[r2SCAN] AuInS2 (space group P6_3/mmc, hexagonal): distance to the next valence band = 0.32 eV
[r2SCAN] TiCo4Rh (space group F-43m, cubic): formation energy = -0.2 eV per atom
[r2SCAN] LaPt2GaAl (space group I-4m2, tetragonal): quadrupole coupling size (Ga) = 5.73 MHz, highest NQR line (Ga) = 2.86 MHz, field gradient Vzz (Al) = -0.95 ×10²¹ V/m², field gradient's asymmetry (Al) = 0.00, quadrupole coupling size (Al) = 3.38 MHz, highest NQR line (Al) = 1.01 MHz
[r2SCAN] CuNiSe4 (space group C2/m, monoclinic): colour CIELAB (L*) = 87, colour CIELAB (a*) = -1, colour CIELAB (b*) = 6, colour CIELAB (C*) = 6
[r2SCAN] Y6Ir2Ga (space group Immm, orthorhombic): colour CIELAB (L*) = 78, colour CIELAB (a*) = -3, colour CIELAB (b*) = 4, colour CIELAB (C*) = 5
[r2SCAN+U] K4NpO2(SO4)2Cl (space group P2/c): field gradient Vzz (S) = 2.38 ×10²¹ V/m², field gradient's asymmetry (S) = 0.74, quadrupole coupling size (S) = 3.99 MHz, highest NQR line (S) = 2.17 MHz, field gradient Vzz (Cl) = -0.66 ×10²¹ V/m², field gradient's asymmetry (Cl) = 0.68
[r2SCAN+rVV10] Ag3ReBr2Cl6 (space group C2/m, monoclinic): formation energy = -0.7 eV per atom
[r2SCAN] VFe4Ni3 (space group Immm, orthorhombic): bulk modulus = 183 GPa
[r2SCAN] MgZrIrCu (space group F-43m, cubic), 193Ir nuclear gamma resonance (NGR) spectrum: isomer shift against Ir metal (Ir) = 1.88 mm/s, quadrupole splitting (Ir) = 0.00 mm/s
[r2SCAN] La3Zn3Al2 (space group Cmcm, orthorhombic): field gradient Vzz (Al) = 0.65 ×10²¹ V/m², field gradient's asymmetry (Al) = 0.70, quadrupole coupling size (Al) = 2.30 MHz, highest NQR line (Al) = 0.638 MHz
[r2SCAN] tribarium silicate (space group I4/mcm, tetragonal): field gradient Vzz (Si) = -0.82 ×10²¹ V/m², field gradient's asymmetry (Si) = 0.00
[r2SCAN+rVV10] CdIn6Cl8 (space group R-3, rhombohedral): hole mass (in the ab plane) = 1.5 m_e, hole mass (along c) = 3.2 m_e
[r2SCAN] Au5Zn4In (space group P4/mmm, tetragonal): interband ε2 (0.5 eV) = 100, interband ε2 (0.75 eV) = 38, interband ε2 (1 eV) = 21, interband ε2 (1.25 eV) = 20, interband ε2 (1.5 eV) = 24, interband ε2 (2 eV) = 20
[r2SCAN] Y4C2BiSb (space group P-6m2, hexagonal): bulk modulus = 87 GPa
[r2SCAN] Y2TiIr3 (space group P6_3/mmc, hexagonal): mean Bader basin volume (Y) = 14.3 Å³, mean Bader basin volume (Ti) = 10.3 Å³, mean Bader basin volume (Ir) = 23.5 Å³
[r2SCAN] YZrAu4 (space group P4/mmm, tetragonal): bulk modulus = 134 GPa
[r2SCAN] Hf2Co3Ga (space group P63/mmc): formation energy = -0.4 eV per atom
[r2SCAN+rVV10] RbAgAuCl6 (space group P1): energy above hull = 80 meV/atom, cohesive energy = 2.64 eV/atom, density = 3.98 g/cm³, formation energy with spin-orbit coupling = -0.907 eV/atom
[r2SCAN] Sc2Cu4As5 (space group I4/mmm): resistivity times mean free path along worst axis = 51.9 ×10⁻¹⁶ Ω m²
[r2SCAN] Cu2CdGeSe4 (space group Pmn21): field gradient Vzz (Cu) = -1.52 ×10²¹ V/m², field gradient's asymmetry (Cu) = 0.85, quadrupole coupling size (Cu) = 8.11 MHz, highest NQR line (Cu) = 4.51 MHz, field gradient Vzz (Cd) = 1.69 ×10²¹ V/m², field gradient's asymmetry (Cd) = 0.30
[r2SCAN] Ti2NbCu (space group P4/mmm, tetragonal): interband ε2 (3 eV) = 13, interband ε2 (5 eV) = 9.2
[HSE06] KMnAuS2 (space group Cmme): computed least direct gap = 2.45 eV, computed band gap with spin-orbit coupling = 2.29 eV
[r2SCAN] Ta2Nb2Rh (space group I4/mmm, tetragonal): plasma frequency = 4.79 eV, rms Fermi velocity = 4.98 ×10⁵ m/s, resistivity times mean free path = 11.9 ×10⁻¹⁶ Ω m², lowest plasma frequency = 3.82 eV, highest plasma frequency = 5.21 eV, resistivity times mean free path along best axis = 9.94 ×10⁻¹⁶ Ω m²
[r2SCAN+U] MgFeGe2O6 (space group C2/c, monoclinic): mean Bader basin volume (Mg) = 4.8 Å³, mean Bader basin volume (Fe) = 9.3 Å³, mean Bader basin volume (Ge) = 7.8 Å³, mean Bader basin volume (O) = 13.6 Å³